First-principles data

| compound | system | functional | remark | ionization potential change ΔI compared with the bare slab (bulk valence band top to vacuum level, both faces averaged) [eV] |
|---|---|---|---|---|
| Pca2_1 ZrO2 (011) slab in vacuum (8 cation layers) | polar along c, peroxide formed by adding 3 O to each face of the 38 Å² cell | one-shot HSE06 on r2SCAN+rVV10 orbitals and geometries | not checked against measurements; the bare film is only metastable | 2.08 |
| Pca2_1 HfO2 (101) slab in vacuum (4 cation layers) | P ∥ c, OH⁻(ads) on the P+ face and H⁺(ads) on the P− face, 1 of each per 36 Å² cell | r2SCAN+rVV10 | not checked against measurements; the bare film is only metastable; sensitive to the arrangement of H | 0.02 |